Task: estimate the r2SCAN+rVV10 result for the band of the Si-O stretch of O bonded to two In and Si (one mode per cell) at the reacting site after the step O-H* + SiMe3(NMe2) → O-SiMe3* + HNMe2 on hydroxylated bixbyite In2O3(111) slab carrying 3.4 bridge-bonded OH per nm² (1.8 nm² cell) (remark: not checked against measurements; noisy force constants; the product may have lower forms).
Answer: infrared intensity (per cell, field normal to the surface) 180 km/mol

Q: What does r2SCAN+rVV10 give for a free-standing (001) slab of polar orthorhombic (Pca21) ZrO2 with 3 cation layers (polar axis c, bare, faces named by its polarization as cut) (remark: not checked against measurements; the film left that phase as it relaxed, and what it became depends on the search)?
A: The mean bond length in cation layer 1 (counted from the polarization's positive face) is 2.047 Å, the mean bond length in cation layer 2 (counted from the polarization's positive face) is 2.079 Å and the mean bond length in cation layer 3 (counted from the polarization's positive face) is 2.047 Å.

Task: estimate the TASK on r2SCAN+rVV10 geometries result for Re-doped 2H-MoS2 (P63/mmc, 12.5% of Mo sites substituted, 2.3×10²¹ cm⁻³) (bulk layered crystal, periodic array of neutral dopants, at the undoped r2SCAN+rVV10 lattice, no spin-orbit coupling) (remark: not checked against measurements).
Answer: mean energy of the Re d level in the conduction band (above the valence band edge) 1.35 eV, bottom of the Re d level in the conduction band (above the valence band edge) 0.830 eV, top of the Re d level in the conduction band (above the valence band edge) 1.50 eV, filling of the Re d level in the conduction band 23 % and share on Re of the Re d level in the conduction band 34 %

Task: estimate the RPA@PBEsol//r2SCAN+rVV10 result for TiCl4 adsorbed on bare bixbyite Y2O3(111) (coverage 0.52 per nm², intact) (remark: not checked against measurements; at best metastable, as a reacted form is lower in r2SCAN+rVV10).
Answer: adsorption energy (negative if bound) -3.46 eV

Q: What does HSE06 + one-dimensional multiphonon theory give for the C_O–H_i pair in monoclinic HfO2 (P2_1/c) (on the O site with 3 Hf neighbours at a mean 2.08 Å, net spin 1 μB at charge +2 and 0 μB at charge +1) (remark: it has rearranged away from the named sites; one charge is never the lowest (negative U); other routes probably dominate; such values missed their lab check badly, and real capture can be far faster)?
A: The direct multiphonon capture cross-section at 300 K (electron capture at charge +2) is 9.3e-24 cm², the direct multiphonon capture cross-section at 450 K (electron capture at charge +2) is 1.6e-22 cm², the direct multiphonon capture coefficient at 300 K (electron capture at charge +2) is 8.7e-17 cm³/s and the activation energy of the capture cross-section near 300 K (electron capture at charge +2) is 0.15 eV.

Task: estimate the LAK on r2SCAN geometries result for an O atom (bonded to 3 Ga; 3.81 Å from the defect) at an O vacancy holding two H (charge 0; as two H on metals; the missing O was bonded to 1 In, 2 Ga and 1 Zn; nearest metals Zn at 1.9 Å, Ga at 2.0 Å, In at 2.2 Å, Ga at 3.0 Å and Ga at 3.2 Å) in amorphous 1:2:1 indium-gallium-zinc oxide (remark: such values missed their lab check; a learned potential made the glass; includes a lasting rearrangement of the glass).
Answer: quadrupole coupling C_Q of ¹⁷O 4.83 MHz

Q: What does rev-vdW-DF2//r2SCAN+rVV10 give for the etch step (*Si)GeCl3 + H(g) → *Si• + GeHCl3(g) (H• breaking the last Ge-Si back bond, from the Ge side) on Si(111) with a full layer of H, one on each top Si atom (1.15 nm² cell) (remark: r2SCAN+rVV10 missed its lab check on barriers; its electronic state is in doubt; semilocal DFT tends to lower or remove radicals' barriers; the saddle covers only a later part of the step)?
A: The activation barrier (from the start of the path) is 0.25 eV and the overall barrier (largest rise from any state to a later one, desorption included) is 0.34 eV.

Task: estimate the transition-state theory on rev-vdW-DF2//r2SCAN+rVV10 result for an inhibitor layer of imidazole (bound by imidazole → imidazole*) on amorphous Al2O3 with 7.2 OH/nm² (1.11 nm² cell, 0.9 molecules per nm²) (remark: r2SCAN+rVV10 missed its lab check on layers' densities and losses; one patch of a glass that a learned potential made; the slab has a lower form).
Answer: log10 of the rate constant of molecular desorption in s⁻¹ (150 °C) 1.6, log10 of the rate constant of molecular desorption in s⁻¹ (250 °C) 4.6, log10 of the rate constant of molecular desorption in s⁻¹ (350 °C) 6.6 and log10 of the rate constant of molecular desorption in s⁻¹ (450 °C) 8.1

Q: What does ωB97M-V//r2SCAN+rVV10 give for PH2(tBu) adsorbed on α-cristobalite SiO2(101) with 4.9 single silanols per nm² (coverage 0.61 per nm², intact) (remark: the same calculation in r2SCAN+rVV10 missed its lab check)?
A: The adsorption energy (negative if bound) is -0.58 eV.

Q: What does r2SCAN (VASP) give for Bi on Si's site at the double Shockley stacking fault (6,2) on (0001) in SiC (P63mc) (4H polytype, Zhdanov numbers counted towards the Si face, charge +1) (remark: not checked against measurements; uncertain by about 0.01 eV from the potential step across the fault)?
A: The segregation energy (on the site nearest the fault plane, negative if bound, from the bulk's hexagonal site, from the side of the polar fault on which the guest's energy is lower) is 0.137 eV and the segregation energy (on the lowest site near the fault, negative if bound, from the bulk's hexagonal site, from the side of the polar fault on which the guest's energy is lower) is 0.070 eV.

Q: What does scalar-relativistic CCSD(T) give for an isolated pair of neutral As and Lu atoms (lowest electronic state found, head-on collision, by centre-of-mass energy) (remark: not checked against measurements)?
A: The distance of closest approach (at 1000 eV) is 0.664 Å.

Q: What does r2SCAN + spin-orbit coupling + Boltzmann transport with a constant mean free path give for tetragonal LuCuAs2 (P4/nmm) (r2SCAN structure) (remark: not checked against measurements)?
A: The transverse orbital magnetoresistance Δρ/ρ (averaged over three axes, with field times mean free path at 100 T nm) is 1.7 %, the transverse orbital magnetoresistance Δρ/ρ (averaged over three axes, with field times mean free path at 1000 T nm) is 57 %, the longitudinal orbital magnetoresistance Δρ/ρ (averaged over three axes, with field times mean free path at 100 T nm) is 0.65 % and the longitudinal orbital magnetoresistance Δρ/ρ (averaged over three axes, with field times mean free path at 1000 T nm) is 10 %.

Task: estimate the r2SCAN+rVV10 result for the removal of one surface atom as Cu(g) on initially bare Cu(100), after adsorbing 7.9 O per nm² (1.01 nm² cell) (remark: not checked against measurements; an upper bound).
Answer: removal energy (at the easiest site found, with any ligands taken from the surface) 4.15 eV

Task: estimate the HSE06 on r2SCAN geometries result for an O atom (bonded to 2 In, 1 Ga and 1 Zn; 3.06 Å from the defect) at an O vacancy holding one H (charge +1; as H on metal; the missing O was bonded to 2 In and 2 Zn; nearest metals In at 2.0 Å, Zn at 2.2 Å, In at 2.2 Å, Zn at 2.3 Å and Ga at 3.4 Å) in a-InGaZnO4 (low density, 5.24 g/cc) (remark: such values missed their lab check; a learned potential made the glass).
Answer: quadrupole coupling C_Q of ¹⁷O -2.65 MHz

Q: What does scalar-relativistic r2SCAN give for a single gas-phase pair of neutral Ru atoms (lowest electronic state found, relative to the separate atoms) (remark: not checked against measurements)?
A: The interaction energy (0.7 Å apart) is 929.1 eV, the interaction energy (0.8 Å apart) is 536.7 eV, the interaction energy (0.9 Å apart) is 311.3 eV, the interaction energy (1 Å apart) is 183.7 eV, the interaction energy (1.1 Å apart) is 108.9 eV and the interaction energy (1.2 Å apart) is 63.80 eV.

Q: What does transition-state theory on RPBE//r2SCAN+rVV10 give for the etch step *MoO2Cl + *Cl → MoO2Cl2(g) (the Mo is an adatom, and takes Cl from the terrace) on (110) surface of molybdenum carrying 5.4 Cl per nm² on the terrace (1.12 nm² cell) (remark: not checked against measurements; the products lie above the transition state)?
A: The log10 of the rate constant of crossing the barrier in s⁻¹ (from the start of the path, 25 °C) is 10.4, the log10 of the rate constant of crossing the barrier in s⁻¹ (from the start of the path, 250 °C) is 11.4 and the log10 of the rate constant of crossing the barrier in s⁻¹ (from the start of the path, 600 °C) is 11.9.

Task: estimate the HSE06 result for OH on Se's site in free-standing monolayer 1T-ZrSe2 (remark: depends on the cell's size; a lower bound, as the guest's own compounds aren't counted; not checked against measurements).
Answer: formation energy when neutral (Zr-rich, with O from O2 gas and H from H2 gas) -4.11 eV and formation energy when neutral (Se-rich, with O from O2 gas and H from H2 gas) -1.75 eV

Q: What does transition-state theory on r2SCAN+rVV10 give for the reaction HfCl4 → HfCl2* + Cl* + Cl* (in which further bonds part too) on bare Ta(110) (1.23 nm² cell, gas at 10 Pa) (remark: this method missed its lab check on sticking probabilities; a higher saddle may lie on the way)?
A: The log10 of the reaction probability per collision (250 °C) is 0.0.

Q: What does ωB97M-V//ωB97X-D3(BJ) give for the electron-induced heterolytic cleavage SBr2 → SBr⁺ + Br⁻ in the gas phase (remark: not checked against measurements)?
A: The thermochemical threshold energy at 0 K is 8.17 eV.

Task: estimate the ωB97M-V//r2SCAN+rVV10 result for atomic O adsorbed on bare zinc-blende ZnS(110) (coverage 0.82 per nm²) (remark: the same calculation in r2SCAN+rVV10 missed its lab check; a bond of the surface opens).
Answer: adsorption energy (negative if bound) -2.85 eV and adsorption energy (against half a free O2 molecule) -0.17 eV

Task: estimate the HSE06 result for a regular Si-Si bond near the SiO2/Si0.75Ge0.25(001) interface with Si0.75Ge0.25 strained to Si (1.6 Å into the Si0.75Ge0.25 from interface 1, total charge 0, reaction: Si-Si + HF → Si-F + H-Si) (remark: one path at one site in one model; not checked against measurements).
Answer: forward barrier 2.14 eV

Q: What does B2GP-PLYP-D3(BJ)//ωB97X-D3(BJ) give for the gas-phase dissociative ionization e⁻ + SiCl2(OiPr) → SiCl(OiPr) + Cl⁺ + 2 e⁻ (remark: not checked against measurements)?
A: The thermochemical threshold energy at 0 K is 15.58 eV.

Q: What does HSE06 give for Ca_Sr in Aurivillius-phase SrBi2Ta2O9 (Cmc2_1) (remark: this charge state isn't settled)?
A: The distance from the Ca atom to its nearest neighbour, O (charge +2) is 2.33 Å, the displacement of the Ca atom from the lattice site (charge +2) is 0.30 Å, the distance from the Ca atom to its nearest neighbour, O (charge 0) is 2.46 Å and the displacement of the Ca atom from the lattice site (charge 0) is 0.11 Å.

Q: What does r2SCAN+rVV10 give for polar orthorhombic Hf0.5Zr0.5O2 (space group 29) with a cation-site Te fraction of 6.25% (stress-free, one quasi-random Hf15Zr15Te2O64 cell, uniform polarization reversal with oxygen crossing the cation planes, through Pbcm) (remark: this method missed its lab check; real films switch at far lower fields)?
A: The intrinsic coercive field from the path's steepest slope (forward) is 17.3 MV/cm and the intrinsic coercive field from the path's steepest slope (backward) is 17.4 MV/cm.